{"compound": "MnFe3B8 (manganese iron boride)", "space_group": "Pm, no. 6", "method": "r2SCAN", "volume [Å³ per atom]": 7}
{"compound": "AuTaSbS5", "space_group": "P-1, no. 2", "method": "r2SCAN+rVV10", "formation enthalpy [eV atom⁻¹]": -0.5}
{"compound": "NaRuAlH6 (sodium ruthenium aluminum hydride)", "space_group": "F-43m, no. 216", "method": "r2SCAN", "calculated smallest direct band-gap energy E_g,dir [eV]": 3.27}
{"compound": "Cr2SnTe5", "space_group": "R-3m", "method": "r2SCAN+rVV10", "formation enthalpy [eV atom⁻¹]": -0.3}
{"compound": "MgMnZr2O5N", "space_group": "P31m, no. 157", "method": "r2SCAN+U", "remark": "the magnetic order is undecided", "magnetic moment per atom [μB/atom]": 0.1}
{"compound": "U3N5 (uranium nitride)", "space_group": "Fdd2, no. 43", "method": "r2SCAN", "magnetic moment per atom [μB/atom]": 0.4}
{"compound": "InAlSnO4 (indium aluminum tin oxide)", "space_group": "C2/m, no. 12", "method": "r2SCAN+rVV10", "volume [Å³ per atom]": 14}
{"compound": "Mn3B4", "space_group": "Immm", "system": "transition: Curie", "method": "r2SCAN linear response, Monte Carlo", "Curie temperature from linear-response exchange parameters [K]": 852}
{"compound": "Mo3O5(OH)", "space_group": "P21/c", "method": "r2SCAN", "volume [Å³ per atom]": 10}
{"compound": "Ag3GaSiO5", "space_group": "Pna21, no. 33", "method": "r2SCAN", "magnetic moment per atom [μB/atom]": 0.0}
{"compound": "CrNiC (chromium nickel carbide)", "space_group": "Pmn21, no. 31", "method": "r2SCAN", "crystal density [g/cm3]": 6.65, "E_compound − E_competing phases [meV per atom]": 151, "atomization energy per atom [eV atom⁻¹]": 5.10, "DOS at the Fermi level [per eV per atom]": 0.40}
{"compound": "B4AsP3", "space_group": "P-43m, no. 215", "method": "HSE06", "calculated smallest direct band-gap energy E_g,dir [eV]": 1.91}